Within DFT-PBEsol, a Te-on-C substitution (Te_C) in 4H-CSi (polytype 4H, cubic (k) C lattice site, charge state 0) (remark: from a small supercell, whose images affect the defect strongly) is found to have an on-site force constant of Te along the softest direction of 19.6 eV/Å², an on-site force constant of Te along the intermediate principal axis of 22.5 eV/Å² and an on-site force constant of Te along the stiffest direction of 23.4 eV/Å².